## Pca2₁ Hf₀.₅Zr₀.₅O₂ with 9.38% Be on cation sites, compensated by vacancies on 4.69% of O sites, mechanically free, single Zr₁₅Hf₁₄Be₃O₆₁ SQS, monodomain, long axis as 1, polarization as 3, sign of P taken from the fluorite reference
HSE06 hybrid DFT results
remark: not checked against measurements
piezoelectric constant e33: -0.65 C/m²
piezoelectric constant e31: -1.23 C/m²
piezoelectric constant e32: -0.97 C/m²
piezoelectric constant e15: -0.08 C/m²
piezoelectric constant e24: 0.35 C/m²

## alpha-gallium(III) nitride, Va_Ga–O_N center, charge -1, spin 1/2, about C1 symmetry, nucleus: N with 4 Ga at 1.94 to 1.96 Å, 2.97 Å from the atom with the most spin
DD-PBE0 on HSE06 geometries results
isotropic ¹⁴N hyperfine coupling a: 4.08 MHz
axial ¹⁴N hyperfine coupling b (A∥ = a + 2b): 2.05 MHz
quadrupole coupling eQVzz/h of ¹⁴N: -0.07 MHz
net spin on the atom (in its Voronoi cell): 0.036 electrons

## amorphous mixed oxide of indium, gallium and zinc in the atomic proportions 2:1:1, O atom (bonded to 2 In, 1 Ga and 1 Zn; 3.04 Å from the defect) at interstitial H (charge -1; as a hydroxyl; nearest metals In at 2.7 Å, In at 2.8 Å, In at 2.9 Å, Ga at 2.9 Å and Ga at 2.9 Å)
r2SCAN meta-GGA results
remark: such values missed their lab check; a learned potential made the glass; metals trap two of the electrons, and in HSE06 such forms are almost never as stable as charge +1; includes a lasting rearrangement of the glass
quadrupole coupling C_Q of ¹⁷O: -3.20 MHz
field-gradient asymmetry η: 0.52

## a-InGaZnO₄ cooled at a rate of 270 × 10¹² K/s, Ga atom (neighbours O at 1.82, 1.86 and 1.91 Å; nearest metal Zn at 2.87 Å; 2.62 Å from the defect) with the most spin in its sphere at an O vacancy holding one H (charge 0; as H on metal; the missing O was bonded to 1 In, 1 Ga and 2 Zn; nearest metals Ga at 1.8 Å, Zn at 2.1 Å, In at 2.4 Å, Zn at 2.6 Å and Ga at 2.6 Å)
r2SCAN meta-GGA results
remark: not checked against measurements; a learned potential made the glass; this method's Ga and In couplings were 30 to 70% too small in two measured radicals; the isotropic part lacks core polarization; this form is never the stable one in HSE06
isotropic ⁶⁹Ga hyperfine coupling: 1123 MHz
principal ⁶⁹Ga hyperfine value (smallest in size): 1063 MHz
principal ⁶⁹Ga hyperfine value (middle in size): 1065 MHz
principal ⁶⁹Ga hyperfine value (largest in size): 1241 MHz

## bare Ru(0001), reaction [C6H17N2Si]* + HfI4 → I* + [C6H17N2Si]HfI3* at a full inhibitor layer of bis(dimethylamino)dimethylsilane (bound by SiMe2(NMe2)2 → SiC6H17N2* + ½ H2; 1.9 per nm²), 1.57 nm² cell, gas at 10 Pa
transition-state theory on rev-vdW-DF2//r²SCAN+rVV10 results
remark: not checked against measurements; a higher saddle may lie on the way; an unconfirmed saddle; with estimated vibrations
log10 of the rate constant of the reaction from the adsorbed state in s⁻¹ (250 °C): 6.7

## zirconium oxide (Pca2₁), Arᵢ
HSE06 hybrid DFT results
remark: the carriers may be the host's own; a lower state may be missing; a charge may not be stable; the host's gap may be too narrow; the guest may have taken a host atom's site; this method missed its lab check
transition level above valence band (+4/+2): 0.62 eV
transition level below conduction band (+4/+2): 4.91 eV

## PdAl(110) slab (P2₁3), outer planes as cut: Al/Al/AlPd/Pd at depths of 0.0/0.4/1.1/1.8 Å
rev-vdW-DF2 results
remark: not checked against measurements
work function: 4.29 eV

## gaseous TiCl3(acac), name: (acetylacetonato)trichlorotitanium
ωB97M-V//ωB97X-D3(BJ) results
remark: not checked against measurements
vertical ionization energy: 9.65 eV
adiabatic ionization energy: 9.03 eV
vertical electron affinity: 1.98 eV